DFT-PBE gives a neutral C vacancy in MgCNi3 (Pm-3m) (35-atom cell) an average outward displacement of the defect's nearest neighbors of -0.064 Å and a largest displacement magnitude among host-lattice atoms of 0.090 Å.
DFT-PBEsol gives a neutral vacant antimony site (VSb) in ordered AlAs0.5Sb0.5 (P3m1, no. 156) (36-atom cell) an average outward displacement of the defect's nearest neighbors of -0.182 Å and a largest displacement magnitude among host-lattice atoms of 0.921 Å.
DFT-r2SCAN gives a neutral vacant nickel site (VNi) in CsCl-type AlNi (32-atom cell) an average outward displacement of the defect's nearest neighbors of -0.043 Å and a largest displacement magnitude among host-lattice atoms of 0.043 Å.
DFT-PBEsol predicts that a neutral Sb-on-Na antisite in NaMnSb (P4/nmm) (24-atom cell) has an average outward displacement of the defect's nearest neighbors of -0.014 Å and a largest displacement magnitude among host-lattice atoms of 0.152 Å.
DFT-PBEsol gives a neutral vacant silicon site (VSi) (site 1 of 6) in Si2CGe (Cm, no. 8) (36-atom cell) (remark: doubtful: the result may have an error that comes from the set-up or the analysis) an average outward displacement of the defect's nearest neighbors of 0.158 Å.
DFT-PBEsol predicts that a neutral vacant oxygen site (VO) in WO2 (Cmcm, no. 63) (24-atom cell) has an average outward displacement of the defect's nearest neighbors of -0.090 Å and a largest displacement magnitude among host-lattice atoms of 0.392 Å.
DFT-r2SCAN predicts that a neutral vacant magnesium site (VMg) in sellaite (MgF2) (24-atom cell) has an average outward displacement of the defect's nearest neighbors of 0.166 Å.
DFT-PBEsol gives a neutral vacant rubidium site (VRb) in Au3Rb2KSb2 (R-3m, no. 166) (32-atom cell) an average outward displacement of the defect's nearest neighbors of -0.096 Å and a largest displacement magnitude among host-lattice atoms of 0.491 Å.
DFT-r2SCAN predicts that a neutral vacant germanium site (VGe) (next to 2 Ge, 1 Si and 1 Sn) in ordered Sn0.3Ge0.4Si0.3 (P1, no. 1) (30-atom cell) (remark: doubtful: a label or description may not fit the structure that was computed) has an average outward displacement of the defect's nearest neighbors of -0.469 Å.
DFT-PBEsol gives a neutral cadmium antisite on the copper site (CdCu) in TiCdCu2S4 (I-42m, no. 121) (32-atom cell) an average outward displacement of the defect's nearest neighbors of 0.209 Å and a largest displacement magnitude among host-lattice atoms of 0.218 Å.
DFT (LDA) gives a neutral Li vacancy in Li2Y (Fd-3m) (24-atom cell) an average outward displacement of the defect's nearest neighbors of -0.092 Å and a largest displacement magnitude among host-lattice atoms of 0.096 Å.
DFT-PBE predicts that a neutral vacant titanium site (VTi) (next to 8 Si and 4 Ti) in ordered TiSi0.875Ge0.125 (P2/m, no. 10) (32-atom cell) has an average outward displacement of the defect's nearest neighbors of -0.069 Å and a largest displacement magnitude among host-lattice atoms of 0.153 Å.
DFT-PBEsol gives a neutral vacant aluminum site (VAl) (site 1 of 2) in ordered In0.2Ga0.4Al0.4As (Cm, no. 8) (30-atom cell) an average outward displacement of the defect's nearest neighbors of -0.225 Å and a largest displacement magnitude among host-lattice atoms of 0.323 Å.
DFT-PBEsol predicts that a neutral vacant rhodium site (VRh) in Al2RhRu (P4/mmm, no. 123) (32-atom cell) has an average outward displacement of the defect's nearest neighbors of -0.033 Å and a largest displacement magnitude among host-lattice atoms of 0.034 Å.
PBE+D3(BJ) gives a neutral W-on-Mo antisite (next to 3 Se and 3 Te) in W2Mo2Se7Te (P3m1) (36-atom cell) an average outward displacement of the defect's nearest neighbors of 0.006 Å and a largest displacement magnitude among host-lattice atoms of 0.007 Å.
DFT-r2SCAN gives a neutral O vacancy (next to 2 Al and 1 Sc) in Sc2GaAlO6 (Cm) (30-atom cell) an average outward displacement of the defect's nearest neighbors of 0.159 Å and a largest displacement magnitude among host-lattice atoms of 0.498 Å.
DFT-r2SCAN gives a neutral vacant nitrogen site (VN) (site 1 of 4) in AlBN2 (R3m, no. 160) (32-atom cell) an average outward displacement of the defect's nearest neighbors of -0.034 Å and a largest displacement magnitude among host-lattice atoms of 0.077 Å.
PBE+D3(BJ) predicts that a neutral vacant tungsten site (VW) (site 1 of 2) in ordered W0.5Mo0.5S1.5Se0.5 (P3m1, no. 156) (36-atom cell) has an average outward displacement of the defect's nearest neighbors of 0.031 Å and a largest displacement magnitude among host-lattice atoms of 0.080 Å.
DFT-PBE gives a neutral cadmium antisite on the palladium site (CdPd) in Cd2PdPt (C2/m, no. 12) (36-atom cell) an average outward displacement of the defect's nearest neighbors of 0.021 Å and a largest displacement magnitude among host-lattice atoms of 0.111 Å.
DFT-r2SCAN gives a neutral hafnium antisite on the aluminum site (HfAl) (site 1 of 2) in C14 Al2Hf (P63/mmc, no. 194) (36-atom cell) an average outward displacement of the defect's nearest neighbors of 0.041 Å and a largest displacement magnitude among host-lattice atoms of 0.069 Å.
DFT-r2SCAN predicts that a neutral Zr vacancy in MgZrInC (P-6m2) (32-atom cell) has an average outward displacement of the defect's nearest neighbors of 0.130 Å and a largest displacement magnitude among host-lattice atoms of 0.197 Å.
rev-vdW-DF2 predicts that a neutral titanium antisite on the molybdenum site (TiMo) in MoTiS2Te2 (P3m1, no. 156) (24-atom cell) has an average outward displacement of the defect's nearest neighbors of -0.005 Å and a largest displacement magnitude among host-lattice atoms of 0.093 Å.
PBE+D3(BJ) predicts that a neutral vacant sulfur site (Va_S) (next to 3 Mo) in VMoS2Se2 (P3m1, no. 156) (24-atom cell) has an average outward displacement of the defect's nearest neighbors of -0.019 Å and a largest displacement magnitude among host-lattice atoms of 0.032 Å.
DFT-r2SCAN gives a neutral phosphorus antisite on the gallium site (PGa) in Al5GaP3As3 (P3m1, no. 156) (48-atom cell) an average outward displacement of the defect's nearest neighbors of 0.022 Å and a largest displacement magnitude among host-lattice atoms of 0.048 Å.